DFT results

Calculations on As7 B1 Ga5 In1 (No. 160) (-1.5% uniaxial strain along [0001]) with HISS yield a V/N of 22 Å³ per atom. Calculations on NbRuSi (P-6m2) with r²SCAN (remark: without LO-TO splitting) yield a highest Γ-point phonon frequency of 365 cm-1. Calculations on As3 B7 P2 Sb2 (No. 160) (+2.4% biaxial strain in the (11-20) plane) with r²SCAN yield an average in-plane stress (tensile positive) of 7.572 GPa. With r²SCAN, we obtain for HfZr4Au (P4/mmm) a V/N of 22 Å³ per atom.